Task: estimate the BLYP result for Hf<sub>10</sub>PtSb<sub>5</sub> [C2, monoclinic].
Answer: DOS within ~0.4 eV of E<sub>F</sub> 0.677 states/eV per atom

Q: What does PET-OMat-S (machine-learned potential) give for the (010) surface of GdRu2B2 [Fddd] (6.7 Å film)?
A: The surface energy per unit area is 2.3 J/m^2.

Q: What does r2SCAN give for Cs3RbLi2Sb2 [Pm] (remark: doubtful)?
A: The m<sub>h</sub>* (harmonic average over directions) is 4.448 m0.

Q: What does PBEsol give for ScZrTi<sub>2</sub>P<sub>2</sub> (100) [I4mm, tetragonal] (3.7 Å thick film)?
A: The surface energy per unit area is 2.1 J/m^2.